Calculated properties

| Formula | Case | Functional | Remark | Result |
|---|---|---|---|---|
| the reaction SiBr3I* → SiBr3* + I* on Si-terminated ZrSi2(021) (axes c < a < b) | - | optB88-vdW//rev-vdW-DF2 | the same calculation in rev-vdW-DF2 missed its lab check; the saddle is mainly another motion than the bond's breaking | barrier height from the adsorbed reactant to the transition state 0.08 eV; transition-state energy relative to the gas-phase reactant -0.78 eV |
| clean ruthenium (0001) surface | reaction triazole → C2H2N3* + H* (by N-H scission; triazole = 1,2,4-triazole), 1.01 nm² supercell | RPBE//r²SCAN+rVV10 | r2SCAN+rVV10 missed its lab check on barriers | activation energy Ea referenced to the adsorbed state 0.06 eV; TS energy relative to separated reactants 0.23 eV |
| HF2⁻ pathway for Si–O cleavage of the SiO_xN_y model cluster Si(OSiH3)2(NH2)-OSiH3 in water | 1 M etchant, 3 more waters treated explicitly, associative channel | PBE0-D3(BJ)/SMD//B3LYP-D4 | this method missed its lab check | complexation free energy at 25 °C (reactant complex minus separated reactants) 39.6 kJ/mol; free-energy difference at 25 °C (first intermediate, an adduct, minus separated reactants) -13.2 kJ/mol; free energy of the second transition state (formation of the Si–F bond) relative to the isolated reactants at 25 °C 23.4 kJ/mol; Gibbs free energy of the second intermediate (adduct) relative to the separated reactants at 25 °C -24.6 kJ/mol; Gibbs free energy change from the isolated reactants to transition state 3 (silicon–oxygen bond scission) at 25 °C 41.5 kJ/mol; Gibbs free energy of the product complex relative to the separated reactants at 25 °C -8.9 kJ/mol |
| O-vacancy defect near the interface of an amorphous SiO2 film on amorphous InGaZnO4 (model #2) | 1.8 Å into the amorphous SiO2 from interface 1, total charge 0, reaction: Si-Si + HF → Si-F + H-Si | hybrid DFT (HSE06) | one path at one site in one model; may include a change elsewhere in the stack; the reactants have a lower arrangement; not checked against measurements | activation barrier in the forward direction 1.05 eV; reaction energy ΔEr (EFS − EIS) -2.74 eV |